DFT results

Compound; Symmetry; System; Theory; Remark; Result
trigonal Ru2Al; #164; -; r²SCAN; not the ground state; "near-Fermi-level density of states (DOS, window half-width ≈ 0.2 eV) 0.317 states/eV per atom; spin polarization near the Fermi level -18.74 %; largest local spin magnetic moment μ_spin 1.522 μB"
monoclinic K6Cd3O; #12; -; LDA; -; volume 34.4 Å^3/atom
rhombohedral Au2Ag3; #166; -; SevenNet-l3i5 (machine-learned potential); -; bulk modulus K 114 GPa
SrCu2O2; I41/amd; +1% uniaxial strain along [001]; PBEsol; -; "minimum optical phonon frequency ω_min at the Γ point (imaginary modes negative) 51.31 cm^-1; orientation-averaged phonon thermal conductivity at room temperature 2.473 W m⁻¹ K⁻¹; in-plane (⊥ c) lattice thermal conductivity at room temperature 2.375 W m⁻¹ K⁻¹; c-axis κ_lat at room temperature 2.668 W m⁻¹ K⁻¹; Tr(κ_L)/3 at room temperature with zero isotopic mass variance 2.481 W m⁻¹ K⁻¹"
monoclinic Bi2S2Te; #12; [100] axis strained uniaxially by +0.75%; rVV10; "doubtful: it relaxed to a cell whose proportions differ from the given one's by over 8%; without LO-TO splitting"; highest phonon wavenumber at q = 0 (without LO–TO splitting) 224 cm^-1
tetragonal Co2HfSi2; #139; shear strain of +3.6% between the [100] and [001] directions; AM05; -; "near-Fermi-level density of states (DOS, window half-width ≈ 0.2 eV) 0.512 states/eV per atom; elastic strain energy 6.481 meV atom⁻¹; shearing stress (τ) 4.458 GPa"
rhombohedral CdHg2Zn2Se5; #160; +3.6% biaxial strain parallel to (0001); PBEsol; -; "elastic strain energy 18.21 meV atom⁻¹; mean in-plane stress (negative in compression) 3.024 GPa"
monoclinic BeZn5SSe5; #6; at 1 GPa; PET-MAD-S 1.6+D3(BJ) (machine-learned potential); -; volume 20.6 Å^3/atom